Simulation summary

| compound | symmetry | case | functional | remark | result |
|---|---|---|---|---|---|
| ZnGeO3 | Pnma | Pt substituting for Zn, 1 in 8 | r2SCAN+rVV10 | - | theoretical maximum gap around the Fermi energy 0.806 eV; theoretical HOMO-LUMO energy gap ΔE$_{HL}$ 0.806 eV |
| InCa$_3$NSb$_2$ | Immm | Te dopant on a Sb site, 1 of 10 replaced | LDA | doubtful: it includes the strain energy of another functional's geometry | energy of substitution -1.15 eV |
| FeMo$_4$Nb$_5$ | P4/mmm | - | PBEsol | - | cell volume per atom 15.9 Å^3/atom |
| Cu3Au-type Pt$_3$Zr | - | (111) surface plane, 9.2 Å thick film | PET-MAD-S 1.6 (machine-learned potential) | - | specific surface energy 1.94 J m⁻² |
| CoSeS | P2$_1$3 | (001) surface plane, 8.3 Å thick film | vdW-DF-cx | - | N(E) within ~0.2 eV of E$_F$ 0.602 states/eV per atom |
| ordered Fe$_2$CoSn$_{0.5}$Si$_{0.5}$ | P$\bar{4}$m2 | - | PET-OMat-S (machine-learned potential) | - | cell volume per atom 12.1 Å^3/atom |
| L21-AlNi$_2$Ti | - | (110) surface plane, 8.2 Å thick film | MEAM (force field) | - | specific surface energy 2.00 J m⁻² |
| MnFe3Pt4Ni5 | Cm | - | PBEsol | - | cell volume per atom 12.4 Å^3/atom |
| PdSc | - | (110)-oriented film, ~9 Å thick | LDA | - | N(E) within ~0.2 eV of E$_F$ 0.819 states/eV per atom |
| ordered Sc$_{0.5}$Al$_{0.5}$N | P2/m | neutral Sc monovacancy (site 2 of 3), 32-atom supercell | r2SCAN-L | doubtful: the moment doesn't fit the electron count, so bands are partly filled on this k-mesh | net spin magnetisation per cell 2.345 μ_B; max. atomic spin moment m$_s$ 0.399 μ_B |
| AgLaMg$_2$ | F$\bar{4}$3m | K dopant on a La site, 1 of 8 replaced | r²SCAN | - | a-axis length 7.353 Å; mean distance between the dopant and its 8 nearest neighbours 3.203 Å; relative change in volume per atom 1.273 % |
| ordered Sn$_{0.125}$Ge$_{0.125}$Si$_{0.75}$ | P$\bar{4}$2m | - | SCAN | - | ΔE$_f$ 0.10 eV per atom |
| SrAu4ZnIn | - | (100) film, about 7 Å thick, with Ag for the outermost Au | HSE06 | - | workfunction 3.88 eV |
| Bi$_2$FeF$_8$ | C2/m | (010) surface plane, 3.7 Å thick film | PBEsol+SOC | - | max. atomic spin moment m$_s$ 3.625 μ_B; max. abs. orbital moment on a single atom 0.217 μ_B |
| Al$_8$CuPt$_2$Rh | P422 | - | PBEsol+DMFT | - | largest lasting magnetic moment of any d shell in the paramagnetic regime 0.033 μ_B; max. instantaneous d moment 1.087 μ_B |
| TiNiAg | I4mm | Zn substituting for Ni, 1 in 9 | r2SCAN+rVV10 | - | energy of substitution 0.43 eV |
| HfZr2TiN4 | C2/m | - | PET-MAD-S 1.6 (machine-learned potential) | - | cell volume per atom 11.4 Å^3/atom |
| AlZnRhIr | P$\bar{4}$3m | - | HSE06 | - | cell volume per atom 13.3 Å^3/atom |
| Sn$_2$PdAu$_3$In$_3$ | P3m1 | - | r2SCAN+SOC | - | N(E) within ~0.4 eV of E$_F$ 0.336 states/eV per atom |
| InNb$_4$C$_2$Se | P$\bar{6}$m2 | (11$\bar{2}$0) surface plane, 4.8 Å thick film | PBEsol | - | specific surface energy 2.18 J m⁻² |
| NiK$_2$Cl$_4$ | I4/mmm | (100) surface plane, 11.8 Å thick film | PBEsol | doubtful: the cells may be in different spin or electronic states, so their differences needn't come from the stated change | total magnetic moment per atom 0.13 Bohr magnetons per atom |
| AlCuCoTa | F$\bar{4}$3m | (110) surface plane, 6.3 Å thick film | WC | - | theoretical electronic band gap 0.00 eV |
| Mo$_2$Ti$_2$CN | Imm2 | - | PBEsol | - | N(E) within ~0.2 eV of E$_F$ 0.839 states/eV per atom |
| MgZn5Se2Te4 | P3m1 | - | r2SCAN0 | - | theoretical maximum gap around the Fermi energy 2.675 eV; theoretical HOMO-LUMO energy gap ΔE$_{HL}$ 2.675 eV |